At the DFT-PBEsol level, CaAuAs (space group P-6m2) (+4.5% uniaxial strain along [1-100]) shows a density of electronic states g(E) within roughly 0.2 eV on either side of the Fermi level of 0.285 states/eV per atom, a Fermi velocity averaged over the Fermi surface of 4.619 10⁵ m/s, an energy relative to the unstrained structure of 11.75 meV atom⁻¹ and a σ_uniaxial (tensile > 0) of 3.662 GPa.
According to DFT-r2SCAN, Sc₃Pd₂Zn₃ (space group P-62m) has a formation enthalpy of -0.6 eV atom⁻¹.
According to DFT-PBEsol, ZrSi₂CGe₂ (space group Imm2) has a min. optical phonon freq. at Γ (imag. as negative) of 41.11 1/cm.
At the DD-PBE0+SOC level, BeCdSi₂P₄ (space group I-4) (in the BeZnSi₂P₄ lattice) shows a theoretical minimum direct band gap of 1.853 eV.